Calculated properties

PBEsol+DMFT gives the (10-10) surface of MoVC2 [P-3m1] (5.0 Å film) a largest paramagnetic-state d-shell local moment at long times of 0.156 μ_B, an instantaneous d-shell moment (maximum over sites) of 1.760 μ_B and a quasi-particle mass in units of the bare band mass of 1.170.
DD-RSH-CAM gives Va_In⁰ (next to 1 As, 2 P and 1 Sb) in In₈P₆AsSb [Amm2] (32-atom supercell) (remark: doubtful) a net spin magnetic moment per cell of 0.250 μ_B and a largest local magnetic moment (spin contribution) of 0.034 μ_B.
DFT (PBEsol) predicts that Ti₄AlC₂S [P6̄m2] has a K_0 of 163 GPa.
DFT (r2SCAN) gives VPt₈ [I4/mmm] a D(E) averaged from about 0.2 eV below to about 0.2 eV above E_F of 0.988 states/eV per atom.
HSEsol predicts that MoV3Se8 [Pm] has a largest local magnetic moment (spin contribution) of 1.234 μ_B.
r2SCAN+D3(BJ) gives a sheet of YInSe3 [P3m1] (1 layer) a heat of formation of -1.35 eV atom⁻¹.
DFT (PBEsol) predicts that CoFe [R3̄m] has a D(E) averaged from about 0.4 eV below to about 0.4 eV above E_F of 0.898 states/eV per atom, a spin polarization around the Fermi energy of -66.86 %, a largest local magnetic moment (spin contribution) of 2.680 μ_B, a MAE per atom (> 0 for easy axis) of 0.000 meV per atom, a volumetric magnetocrystalline anisotropy K_mc (positive for easy axis, negative for easy plane) of -0.005 MJ/m³ and an orbital part of the moment on the most strongly magnetic element of 0.054 μ_B. In the lab, Fe0.5Co0.5 (alloy) shows a magnetic anisotropy constant of -0.0068 MJ/m³ (293 K, K1; composition in %). In the lab, CoFe (ordered CsCl type, Pm-3m) shows an ordered moment of 3.05 μB (for Fe, approximate).
vdW-DF3-opt2 gives the Hf₂NiC (001) surface [Cmcm] (6.7 Å thick film) (remark: doubtful: it includes the strain energy of another functional's geometry) a surface energy σ of 2.75 J/m2.
DFT (r2SCAN) predicts that the CrRh₃ (112̄0) surface [P6̄m2] (5.3 Å thick film) has a surface energy σ of 2.82 J/m2.
PET-OMat-S (machine-learned potential) gives La₂CoPdC [P4/mmm] a Voigt–Reuss–Hill shear modulus of 30.89 GPa, an isotropic Young's modulus in the Voigt–Reuss–Hill (VRH) scheme of 83.37 GPa, a second-order elastic constant C11 of 156.8 GPa, a second-order elastic constant C12 of 55.53 GPa, a second-order elastic constant C13 of 38.32 GPa and a second-order elastic constant C33 of 266.5 GPa.
optPBE-vdW gives Mg₂Ir₅CuB₂ [P4/mbm] (remark: doubtful) a D(E) averaged from about 0.4 eV below to about 0.4 eV above E_F of 0.522 states/eV per atom.
DFT (PBEsol) gives Ti5Ta [P-62m] a heat of formation of 0.06 eV atom⁻¹.